DFT results

NiO<sub>7</sub>P<sub>2</sub> in R-3
functional: r2SCAN+SOC
electronic band gap at the r2SCAN+SOC level: 1.35 eV

Pb<sub>2</sub>S<sub>5</sub>Sb<sub>2</sub> in Pnma
functional: r2SCAN+SOC
electronic band gap at the r2SCAN+SOC level: 1.12 eV

Ca<sub>2</sub>Cs<sub>3</sub>PaS<sub>6</sub> in C2/m
functional: r2SCAN+SOC
electronic band gap at the r2SCAN+SOC level: 2.30 eV

Ag2S2O7 in P-1
functional: r2SCAN+SOC
electronic band gap at the r2SCAN+SOC level: 2.94 eV

Cu<sub>3</sub>STe<sub>3</sub>V in R3m
functional: r2SCAN+SOC
electronic band gap at the r2SCAN+SOC level: 0.55 eV

Ca<sub>2</sub>NNbO<sub>3</sub> in Cmc2<sub>1</sub>
functional: r2SCAN+SOC
electronic band gap at the r2SCAN+SOC level: 3.49 eV

AgRhS<sub>2</sub> in R-3m
functional: r2SCAN+SOC
electronic band gap at the r2SCAN+SOC level: 0.90 eV

H<sub>5</sub>PtRb<sub>3</sub> in P4/mbm
functional: r2SCAN+SOC
electronic band gap at the r2SCAN+SOC level: 3.00 eV